NiPdTl12 (space group I4/mmm, tetragonal) by HSE06 (remark: doubtful: the cell and its end members may not have kept one structure) → ΔE_mix vs. P4/mmm PdTl6 and P4/mmm NiTl6 0.433 meV per atom
Ba2MgZn3Ga4 (space group C222, orthorhombic), Zn-site Au (Au(Zn)) (5-fold site), 1-in-9 replacement by PBEsol → ΔE_sub -0.7 eV
V3Mo3Sn2 (space group R32, rhombohedral), neutral vacant Mo site (Va(Mo)), relative to the pure elements, supercell of 32 atoms by r2SCAN+SOC (remark: doubtful: it includes the strain energy of another functional's geometry) → energy of formation 2.6 eV
Be2Zn5S4Se3 (space group R3m) by HISS → calculated largest energy gap near the Fermi level 3.615 eV, calculated gap between the highest occupied and lowest unoccupied levels 3.615 eV
fluorite-type PtSn2 (space group Fm-3m), (311) surface, 5.8 Å film by LDA → mean density of states in a window of roughly ±0.2 eV centred on E_F 0.438 states/eV per atom
Sc2InS (space group R3m), (11-20) surface, 5.3 Å film by r2SCAN+SOC → work function Φ 3.3 eV
TiMoSiC3 (space group P3m1), neutral Ti vacancy (site 2 of 2), 48-atom cell by r2SCAN+SOC → mean density of states in a window of roughly ±0.4 eV centred on E_F 0.227 states/eV per atom
BaMg11Zn (space group P-1, triclinic), neutral Zn antisite on the Mg site (Zn(Mg)) (next to 2 Ba, 9 Mg and 1 Zn), relative to the pure elements, supercell of 26 atoms by r2SCAN+rVV10 (remark: doubtful: it includes the strain energy of another functional's geometry) → energy of formation 0.0 eV
zero-dimensional perovskite tetracesium lead hexabromide, Pb-site Ga (Ga(Pb)), 1-in-4 replacement by r2SCAN+rVV10 → ΔE_sub 1.6 eV
Ba3Sc2NbO9 (space group P-3m1, trigonal) by AM05 → mean density of states in a window of roughly ±0.4 eV centred on E_F 0.554 states/eV per atom
Ba4Sr3Ca2 (space group C2/m), (010) surface, 6.7 Å film by vdW-DF3-opt2 → work function Φ 2.6 eV
Fe4Zn3, (001) film, about 10 Å thick ({100} on the underlying cubic axes), with Ag for the outermost Zn by PBEsol+DMFT → calculated band-gap energy 0.0 eV
InGaZnO4 (space group R3m), Pb substituting for In, 1 in 4 by r²SCAN (remark: doubtful) → calculated largest energy gap near the Fermi level 0.787 eV [measured: undoped InGaZnO4 (phase not stated): band gap = 3.4 eV]
Ta3NbMo2(110) surface (space group P4/mmm, tetragonal), 9.1-Å-thick slab by vdW-DF-cx (remark: doubtful: it includes the strain energy of another functional's geometry) → E_surf 3.0 J m-2
Mg4SnGeO8 (space group F-43m, cubic) by HSE06 → θ_D from elastic constants 652.0 K
Zr4IrPt (space group P4/mcc, tetragonal) by r2SCAN+SOC (remark: doubtful: the average over energy may be far from the value at the Fermi level itself, and can even change the other way) → mean density of states in a window of roughly ±0.4 eV centred on E_F 1.106 states/eV per atom